First-principles data

We ran optB88-vdW//r2SCAN+rVV10 on the reaction MoCp2H2 → MoH(C5H5)2* + H* (MoCp2H2 = bis(cyclopentadienyl)dihydridomolybdenum) at a full inhibitor layer of aniline (bound by aniline → C6H6N* + ½ H2; 2.6 per nm²) on bare (110) face of molybdenum (1.54 nm² supercell) (remark: not checked against measurements; a spectator ligand has slipped on or left its metal; the inhibitors move aside, over an unknown barrier) and found that its reaction energy with the products still adsorbed, referenced to the separated reactants is 2.23 eV.

When Si-site Cr (CrSi) in beta-Si3N4 [P63/m] (charge 0, spin 1, about Cs symmetry, nucleus: N with 2 Si at 1.71 to 1.72 Å and 1 Cr at 1.84 Å, 1.84 Å from the atom with the most spin, mean of 2 alike) is calculated with r2SCAN on HSE06 geometries (remark: in a test radical the isotropic part was over 25% off the all-electron value), the isotropic ¹⁴N hfcc is -2.69 MHz and the axial part b of the ¹⁴N hyperfine interaction (A∥ = a_iso + 2b) is 1.02 MHz.

When an O atom (neighbours Zn at 1.90 Å (which has 4 O), Zn at 2.05 Å (4 O), In at 2.14 Å (6 O); 2.98 Å from the defect) at an O vacancy (charge +2; the missing O was bonded to 1 In, 1 Ga and 1 Zn; nearest metals Zn at 2.3 Å, Ga at 2.7 Å, In at 3.0 Å, In at 3.1 Å and Ga at 3.4 Å) in amorphous phase of In-Ga-Zn-O with 2:1:2 cation stoichiometry (broadening = 1 eV, energy calibrated to expt. ZnO peak) is calculated with r2SCAN with half a core hole (remark: such values missed their lab check; a learned potential made the glass), the leading-edge position of the O K-edge XAS at σ_abs = 0.25 Mb is 531.18 eV, the O K-edge XAS intensity-weighted average energy (IWAE, 528–548 eV) is 538.17 eV, the X-ray absorption peak energy E_p (O K edge, 1st of 3 peaks) is 534.9 eV, the absorption peak position E_peak at the O K edge (peak 2 of 3) is 537.1 eV and the O K-edge absorption peak energy (3rd of 3 peaks) is 542.3 eV.

We ran DD-RSH-CAM on Mo on Zr's site in ZrO2 [Pca21] (remark: less sure for a partly filled d or f shell; the carriers may be the host's own; a charge may not be stable) and found that its (2−/4−) level relative to the valence band maximum is 5.96 eV and its (2−/4−) level's depth below the conduction band minimum is 0.51 eV.